Simulation summary

wurtzite gallium mononitride (P6₃mc, no. 186), pair made of an O dopant on a N site and a Li dopant on a Ga site, in its lowest form at each charge / DD-r2SCAN (remark: not checked against measurements) / lowest eigenvalue of the elastic dipole tensor in charge state -1, with the Fermi level at the VBM (positive for lattice expansion): -0.5 eV / elastic dipole tensor, middle principal component, q = -1, EF at VBM, positive if the defect expands the lattice: 0.2 eV / P_max(q = -1, EF = E_VBM), largest eigenvalue of the elastic dipole tensor (positive = expansion): 1.3 eV
wurtzite aluminium nitride (P6₃mc, no. 186), P in an interstitial position, in the lowest form on its migration path / r²SCAN (remark: not checked against measurements) / lowest eigenvalue of the elastic dipole tensor in charge state -1, with the Fermi level at the VBM (positive for lattice expansion): 20.7 eV / elastic dipole tensor, middle principal component, q = -1, EF at VBM, positive if the defect expands the lattice: 33.1 eV / P_max(q = -1, EF = E_VBM), largest eigenvalue of the elastic dipole tensor (positive = expansion): 33.8 eV
elemental silicon-I, pair made of N in an interstitial position and substitutional C, in its lowest form at each charge / HSE / lowest eigenvalue of the elastic dipole tensor in charge state 0 (positive for lattice expansion): -24.2 eV / intermediate principal elastic dipole component, charge 0 (sign convention: positive = expansive): -12.2 eV / largest eigenvalue of the defect force-dipole tensor at charge 0 (positive when the defect expands the lattice): -1.6 eV
monoclinic hafnium dioxide (P2₁/c, no. 14), Co dopant on a Hf site, in its lowest form at each charge / HSE (remark: the supercell may bias an open shell's anisotropy; not checked against measurements) / lowest eigenvalue of the elastic dipole tensor in charge state -1, with the Fermi level at the VBM (positive for lattice expansion): -7.2 eV / elastic dipole tensor, middle principal component, q = -1, EF at VBM, positive if the defect expands the lattice: -2.8 eV / P_max(q = -1, EF = E_VBM), largest eigenvalue of the elastic dipole tensor (positive = expansion): -0.7 eV
4H-SiC (P63mc), Be on C's site, in its lowest form at each charge / r²SCAN (remark: the same atoms are lower as another defect; the spin is unsure; not checked against measurements) / lowest eigenvalue of the elastic dipole tensor in charge state 0 (positive for lattice expansion): 9.5 eV / intermediate principal elastic dipole component, charge 0 (sign convention: positive = expansive): 9.5 eV / largest eigenvalue of the defect force-dipole tensor at charge 0 (positive when the defect expands the lattice): 20.7 eV
β-trisilicon tetranitride, native Si interstitial, in its lowest form at each charge / DD-r2SCAN (remark: not checked against measurements) / lowest eigenvalue of the elastic dipole tensor in charge state +2, with the Fermi level at the VBM (positive for lattice expansion): -1.0 eV / elastic dipole tensor, middle principal component, q = +2, EF at VBM, positive if the defect expands the lattice: 10.0 eV / P_max(q = +2, EF = E_VBM), largest eigenvalue of the elastic dipole tensor (positive = expansion): 12.2 eV
InGaZnO₄ (indium gallium zinc oxide) (P2/m, no. 10), Zn-on-In antisite, with its cations ordered, in its lowest form at each charge / HSE (remark: the supercell may bias an open shell's anisotropy; not checked against measurements) / lowest eigenvalue of the elastic dipole tensor in charge state +1, with the Fermi level at the VBM (positive for lattice expansion): -7.5 eV / elastic dipole tensor, middle principal component, q = +1, EF at VBM, positive if the defect expands the lattice: -2.6 eV / P_max(q = +1, EF = E_VBM), largest eigenvalue of the elastic dipole tensor (positive = expansion): 2.2 eV
theta-aluminium oxide, F in an interstitial position, in the lowest form on its migration path / HSE (remark: not checked against measurements) / lowest eigenvalue of the elastic dipole tensor in charge state -1, with the Fermi level at the VBM (positive for lattice expansion): 8.4 eV / elastic dipole tensor, middle principal component, q = -1, EF at VBM, positive if the defect expands the lattice: 11.0 eV / P_max(q = -1, EF = E_VBM), largest eigenvalue of the elastic dipole tensor (positive = expansion): 18.0 eV
β-Ga2O3 (C2/m), interstitial H next to interstitial O, in its lowest form at each charge / HSE (remark: the pair may not be bound; the supercell may bias an open shell's anisotropy; not checked against measurements) / lowest eigenvalue of the elastic dipole tensor in charge state +2, with the Fermi level at the VBM (positive for lattice expansion): 8.6 eV / elastic dipole tensor, middle principal component, q = +2, EF at VBM, positive if the defect expands the lattice: 14.8 eV / P_max(q = +2, EF = E_VBM), largest eigenvalue of the elastic dipole tensor (positive = expansion): 19.1 eV
HfZrO4 (Pc), Mg on Hf's site next to N on O's site, an ordered alloy, in its lowest form at each charge / HSE (remark: not checked against measurements) / lowest eigenvalue of the elastic dipole tensor in charge state +3, with the Fermi level at the VBM (positive for lattice expansion): 4.2 eV / elastic dipole tensor, middle principal component, q = +3, EF at VBM, positive if the defect expands the lattice: 7.8 eV / P_max(q = +3, EF = E_VBM), largest eigenvalue of the elastic dipole tensor (positive = expansion): 17.8 eV
α-quartz silicon(IV) oxide (P3₂21, no. 154), pair made of a P dopant on a Si site and a B dopant on a Si site, in its lowest form at each charge / HSE (remark: the supercell may bias an open shell's anisotropy; not checked against measurements) / lowest eigenvalue of the elastic dipole tensor in charge state +1, with the Fermi level at the VBM (positive for lattice expansion): -9.0 eV / elastic dipole tensor, middle principal component, q = +1, EF at VBM, positive if the defect expands the lattice: -5.8 eV / P_max(q = +1, EF = E_VBM), largest eigenvalue of the elastic dipole tensor (positive = expansion): -2.6 eV